r2SCAN on r2SCAN+rVV10 geometries run on bare (0001)-oriented β-Si3N4 surface, N atom (bonded to 2 C and Hf) of intact adsorbed Hf(NEtMe)4, coverage 0.67 per nm² (remark: the surface is metastable, as it has a lower form; partly dissociated, with a bond stretched by over 18%) finished: ground-state Bader charge of N = -1.26 e, Bader charge on core-ionised N, counting the hole's positive charge = -1.19 e, increase in the adsorbate's Bader electron population with the core hole (an overestimate of the charge transfer) = 0.26
r2SCAN on r2SCAN+rVV10 geometries run on AlN(10-10) with 1 ML of NH2 on Al and 1 ML of H on N (1 ML = one per top-layer atom of that element), surface N atom (bonded to 2 H, and to W of the adsorbate; 2.7 Å above the adsorbate-free surface's top heavy atom) beside reacted WF6 (split into F5H2NW (with NH2 from the slab, on N) and F (on Al)), coverage 1.08 per nm² (remark: other products may be lower) finished: ground-state Bader charge of N = -1.21 e
r2SCAN on r2SCAN+rVV10 geometries run on TiN(111) with NH adsorbed at 100% of the lattice positions that the next N atoms would occupy, surface N atom (bonded to 3 Ti, and to Al of the adsorbate; 0.1 Å above the adsorbate-free surface's top heavy atom) beside intact adsorbed AlCl3, coverage 1.08 per nm² (remark: an idealized termination; a bond of the surface opens) finished: ground-state Bader charge of N = -1.77 e, Bader charge on core-ionised N, counting the hole's positive charge = -1.49 e